DFT results

FrEuCl3 [I4/mcm] | r2SCAN+rVV10 | calculated least direct gap 0.97 eV | calculated band gap with spin-orbit coupling 0.68 eV
C10H6Cu2N4 [C2/c] | hybrid DFT (HSE06) | calculated least direct gap 2.85 eV | calculated band gap with spin-orbit coupling 2.74 eV
C5H11IN2OS [P-1] | hybrid DFT (HSE06) | calculated least direct gap 4.56 eV | calculated band gap with spin-orbit coupling 4.48 eV | calculated least direct gap with spin-orbit coupling 4.48 eV
MnOF [Imma] | hybrid DFT (HSE06) | calculated least direct gap 3.47 eV